Calculated properties

Formula & Symmetry & System & Functional & Remark & Result \\
\hline
Sc2TaNbRu4Si4 & Pm & +3.38% shear strain between [001] and [100] & SCAN & - & density of electronic states g(E) within roughly 0.4 eV on either side of the Fermi level 0.474 states/eV per atom \\
CaGa2P2 & P63/mmc & +2.4% biaxial strain in the (0001) plane & PBE+D3 & without LO-TO splitting & top zone-centre optical mode 311 cm-1 \\
Cu2O & Pn-3m & - & GGA-PBE & - & min. optical phonon freq. at Γ (imag. as negative) 68.85 cm-1 \\
TiNbN2 & C2/m & +1.5% strain along the [010] axis, no transverse cell relaxation & GGA-PBEsol & - & density of electronic states g(E) within roughly 0.2 eV on either side of the Fermi level 0.409 states/eV per atom; energy difference ΔE with respect to the unstrained lattice 3.493 meV atom⁻¹; axial stress under uniaxial loading (tensile positive) 7.712 GPa \\